According to r2SCAN+rVV10, the etch step HCl(g) → Cl (on 3 Re) + H (on 3 Re) (HCl breaking its H-Cl bond) on clean Re(0001) (lateral cell area of 1.05 nm²) (remark: not checked against measurements; the saddle may be that of another motion) has an intrinsic activation energy (relative to the adsorbed reactant) of 0.01 eV, an apparent activation barrier relative to the separated reactants of -0.39 eV, an E_a,rev of 2.20 eV and an overall barrier height, max(E_j − E_i) for state j after state i of 0.01 eV. At the HSE06-D3(BJ)//r2SCAN+rVV10 level, the reaction BCl3(g) + H* → BCl2* + HCl(g) (exchange with a surface group; the two bonds swap partners) at a surface Si atom that is rebonded to a step on H-covered Si(001)-2×1 with rebonded SB steps (4.73 nm² cell) (remark: not checked against measurements) shows an activation barrier from the adsorbed state of 1.41 eV, a relative energy of the transition state (zero = separated reactants) of 1.02 eV, a barrier for the back reaction of the adsorbed products of 0.76 eV and an overall reaction barrier, maximum energy rise from any state to a subsequent state, including product desorption of 1.41 eV. According to r2SCAN+rVV10, the reaction O-H* + Mo(cht)(CO)3 → O-Mo(CO)3(cht·H)* (Mo(cht)(CO)3 = tricarbonyl(cycloheptatriene)molybdenum) on Cu2O(100) with 5.6 bridging OH per nm² (a model of copper's native oxide) (1.43 nm² cell) (remark: this method missed its lab check on barriers; a higher saddle may lie on the way) has an E_a from the adsorbed state of 0.65 eV and a ΔE_TS (vs. separated reactants) of -0.33 eV. According to rev-vdW-DF2//r2SCAN+rVV10, the reaction O-H* + SiMe2(NMe2)2 → O-SiMe2(NMe2)* + HNMe2 (first ligand exchange) on hydroxylated alpha-Al2O3 (0001) surface with 15.3 bridging OH groups per square nanometre (1.37 nm² slab cell) (remark: r2SCAN+rVV10 missed its lab check on barriers) has an activation barrier from the adsorbed state of 1.85 eV, a relative energy of the transition state (zero = separated reactants) of 1.12 eV, a barrier for the back reaction of the adsorbed products of 2.40 eV and an overall reaction barrier, maximum energy rise from any state to a subsequent state, including product desorption of 1.85 eV. At the r2SCAN+rVV10 level, the etch step (*N)2(*NH)SiBr + HF(g) → (*N)2SiBrF···*NH2 (HF adding across the Si-N back bond (to *NH)) on (0001) surface of β-Si3N4 terminated by NH2 (6.0 nm⁻²) and NH (6.0 nm⁻²) (periodic slab with a lateral area of 1.50 nm²) (remark: this method missed its lab check on barriers; a higher saddle may lie on the way) shows an energy barrier from the adsorbed reactants to the transition state of 1.46 eV and a transition state energy E_TS referenced to the free reactants of 0.73 eV. At the RPBE//r2SCAN+rVV10 level, the etch step *Ga + *NH2 + HF(g) → *Ga-F + NH3(g) (HF turning NH2 into NH3; once the site has reacted with 1 HF) on (10-10)-oriented GaN with one Ga–OH bond per surface Ga and one N–H bond per surface N (periodic slab with a lateral area of 0.99 nm²) (remark: not checked against measurements; a higher saddle may lie on the way; the saddle covers only a later part of the step) shows an energy barrier from the adsorbed reactants to the transition state of 1.05 eV and a transition state energy E_TS referenced to the free reactants of 0.78 eV. At the r2SCAN+rVV10 level, the reaction H* + H* → H2(g) (recombinative desorption) at neighbouring atoms of two dimers in one row (Si-H and Si-H) on H-terminated Si0.5Ge0.5(001)-(2×1), pseudomorphically strained to Si (−2.0%) (2.36 nm² slab cell) (remark: this method missed its lab check on barriers; one random arrangement of the alloy) shows an activation barrier of 2.37 eV, a barrier for the back reaction of the adsorbed products of 0.04 eV and an overall reaction barrier, maximum energy rise from any state to a subsequent state, including product desorption of 2.37 eV. According to r2SCAN on r2SCAN+rVV10 geometries, the reaction Sr-O + H2O → Sr-OH + H-O of one molecule with one Sr-O bond in amorphous SrTiO3 (at one 2.65 Å bond picked as typical, with the attacked Sr bonded to 7 O, and the leaving O to 1 Ti and 3 Sr at angles of 101°, 116° and 125° to the bond) (remark: barely checked against measurements; a learned potential made the glass; other bonds change too; probably about 0.2 eV too low, to judge by coupled cluster on molecules; the search is unsure in glasses with a metal; next to no barrier is left with zero-point energy; a higher saddle may lie on the way) has an E_TS − E(lowest state of the molecule beside the bond) of 0.02 eV. According to ωB97M-V//r2SCAN+rVV10, the reaction ethanedithiol → C2H5S2* + H* (by S-H scission, opening one of the surface's Si-O bonds; ethanedithiol = 1,2-ethanedithiol) on methylated amorphous SiO2 with 2.8 Si-CH3/nm² and 1.4 OH/nm² (model of SiOCH) (lateral cell area: 1.45 nm²) (remark: r2SCAN+rVV10 missed its lab check on barriers; one patch of a glass that a learned potential made; the slab may have a lower form) has an E_a from the adsorbed state of 1.62 eV and a ΔE_TS (vs. separated reactants) of 0.80 eV. According to r2SCAN+rVV10, the reaction H2O(g) → OH* + H* (dissociative adsorption; OH goes to the Si atom and H to the C atom) at an atom of a step's edge and the lower terrace's nearest (bare Si and bare C) on 4H-SiC(000-1) with bilayer-height steps and H termination away from the reaction site (2.62 nm² slab cell) (remark: this method missed its lab check on barriers; no saddle was found) has an E_a (relative to the path's starting point) of 0.00 eV. At the HSE06-D3(BJ)//r2SCAN+rVV10 level, the reaction Ge2H6(g) → GeH3* + GeH3* (dissociative adsorption) at the two atoms of one dimer (bare Ge and bare Ge) on H-terminated Si0.75Ge0.25(001)-(2×1) apart from the reaction site, pseudomorphically strained to Si (−1.0%) (2.36 nm² slab cell) (remark: r2SCAN+rVV10 missed its lab check on barriers; one random arrangement of the alloy) shows an activation barrier from the adsorbed state of 0.95 eV, a relative energy of the transition state (zero = separated reactants) of 0.24 eV and an overall kinetic barrier (largest cumulative energy climb between any state and a later one) of 0.95 eV. According to RPBE//r2SCAN+rVV10, the reaction BH2* → BH* + H* (decomposition of an adsorbed fragment; the group's H moves to a surface Ge atom that is two bonds from its site, and its B atom bonds to a surface Ge atom that is bonded to its site) at the two atoms of one dimer (Ge-BH2 and Ge-H) on otherwise clean Ge(001)-2×1, strained by −3.0% in its plane (2.41 nm² cell) (remark: r2SCAN+rVV10 missed its lab check on barriers; the surface rearranged as it relaxed) has an activation barrier of 1.60 eV and a reverse reaction barrier of 0.90 eV. At the r2SCAN+rVV10 level, the reaction O-H* + hexyne → O-(hexyne·H)* (hexyne = 3-hexyne) on a-TiO2 with an OH site density of 4.1 sites/nm² (lateral cell area: 1.46 nm²) (remark: this method missed its lab check on barriers; one patch of a glass that a learned potential made; the saddle may be that of another motion) shows an E_a from the adsorbed state of 1.06 eV and a ΔE_TS (vs. separated reactants) of 0.12 eV. According to rev-vdW-DF2//r2SCAN+rVV10, the reaction AsH3(g) → AsH2* + H* (dissociative adsorption) at the two atoms of one dimer (bare Si and bare Si) on clean Si(001)-(2×1) surface with one P substituted just below the reaction site (2.36 nm² slab cell) (remark: r2SCAN+rVV10 missed its lab check on barriers; a lower path may exist; the adsorbed state is at another site) has an activation barrier from the adsorbed state of 0.58 eV. According to r2SCAN+rVV10, the reaction C5H13O3Si* + H2O → C5H14O3Si + OH* at a full inhibitor layer of trimethoxy(propyl)silane (bound by Si(nPr)(OMe)3 + H* → SiC5H13O2* + CH4O; 2.5 per nm²) on a-HfO2 with an OH site density of 6.7 sites/nm² (lateral cell area: 1.19 nm²) (remark: this method missed its lab check on layers' densities and losses; one patch of a glass that a learned potential made) has an E_a from the adsorbed state of 0.88 eV, a ΔE_TS (vs. separated reactants) of 0.15 eV, a ΔE, separated reactants → adsorbed products of -0.09 eV, a reaction energy between isolated reactants and isolated products of 0.92 eV and a reaction energy for desorption of the gaseous product of 1.01 eV. At the rev-vdW-DF2//r2SCAN+rVV10 level, the etch step *CuF + *F → CuF2(g) (the Cu is an adatom, and takes F from the terrace) on Cu(100) + 8.9 F nm⁻² (terrace) (lateral cell area of 1.01 nm²) (remark: not checked against measurements; the saddle may be that of another motion) shows an activation barrier of 0.00 eV and an E_TS − E_products(ads) of 0.66 eV. At the RPBE//r2SCAN+rVV10 level, the ligand transfer Cl* + H(Me2amd) → Me2amd* + HCl (Me2amd = N,N'-dimethylacetamidinate), which hands Me2amd to a top Mg atom (originally bonded to 5 Cl) on MgCl2 (10-14) (lateral cell area of 1.56 nm²) (remark: r2SCAN+rVV10 missed its lab check on barriers; a lower path may exist; the saddle may be that of another motion) shows an intrinsic activation energy (relative to the adsorbed reactant) of 2.12 eV, an apparent activation barrier relative to the separated reactants of 1.55 eV and an E_TS − E_products(ads) of 0.17 eV. According to rev-vdW-DF2//r2SCAN+rVV10, the reaction C5H13O2Si* + H2O → C5H14O2Si + OH* at a full inhibitor layer of trimethoxy(propyl)silane (bound by Si(nPr)(OMe)3 → SiC5H13O2* + CH2O* + ½ H2; 2.0 per nm²) on clean W(110) (lateral cell area: 1.48 nm²) (remark: r2SCAN+rVV10 missed its lab check on layers' densities and losses; a higher saddle may lie on the way; the reference surface relaxed to a lower form) has an E_a from the adsorbed state of 0.31 eV and a ΔE_TS (vs. separated reactants) of 0.01 eV. According to optB88-vdW//r2SCAN+rVV10, the reaction SiMe3(NMe2) → SiMe3* + NMe2* (SiMe3(NMe2) = (dimethylamino)trimethylsilane) on bare tetragonal W2N(001), of the β-Mo2N type (lateral cell area: 1.46 nm²) (remark: r2SCAN+rVV10 missed its lab check on barriers; a lower path may exist; a structure isn't fully relaxed; its electronic state is in doubt; the slab has a lower form) has an E_a from the adsorbed state of 0.98 eV and a ΔE_TS (vs. separated reactants) of -0.52 eV. At the r2SCAN+rVV10 level, the reaction C5HF6O2* + H2 → Hhfac + H* at a full inhibitor layer of hexafluoroacetylacetone (enol) (bound by Hhfac → C5HO2F6* + ½ H2; 2.5 per nm²) on bare Ru(0001) (1.57 nm² cell) (remark: this method missed its lab check on layers' densities and losses; the adsorbed molecule has a nearly broken bond) shows an E_a from the adsorbed state of 0.44 eV. According to HSE06-D3(BJ)//r2SCAN+rVV10, the reaction O-H* + HfCl4 → O-HfCl3* + HCl (first ligand exchange) on GaAs(110) with adsorbed OH (one per top Ga) and H (one per top As) (1.35 nm² slab cell) (remark: r2SCAN+rVV10 missed its lab check on barriers) has an activation barrier from the adsorbed state of 0.61 eV, a relative energy of the transition state (zero = separated reactants) of -1.24 eV, a barrier for the back reaction of the adsorbed products of 0.05 eV and an overall reaction barrier, maximum energy rise from any state to a subsequent state, including product desorption of 0.77 eV. At the r2SCAN+rVV10 level, the reaction N-H* + Ru(EtCp)2 → N-Ru(EtCp)* + EtCpH (Ru(EtCp)2 = bis(ethylcyclopentadienyl)ruthenium) on AlN(0001) slab in which three of every four top aluminum atoms carry NH2 and the fourth carries NH3 (lateral cell area: 1.00 nm²) (remark: this method missed its lab check on barriers; a lower path may exist; crowded by its periodic images; the polar slab has an unscreened field) shows an E_a from the adsorbed state of 3.57 eV. At the optB88-vdW//r2SCAN+rVV10 level, the reaction Ru(cymene)(chd) → Ru(cymene)* + chd (Ru(cymene)(chd) = (1,3-cyclohexadiene)(p-cymene)ruthenium) on W native oxide, modeled as a-WO3 with 4.1 OH/nm² (lateral cell area: 1.46 nm²) (remark: r2SCAN+rVV10 missed its lab check on barriers; a lower path may exist; an electron probably moves on adsorption; from a constrained structure, not a true saddle; one patch of a glass that a learned potential made; the adsorbed molecule is an ion) shows an E_a from the adsorbed state of 1.83 eV.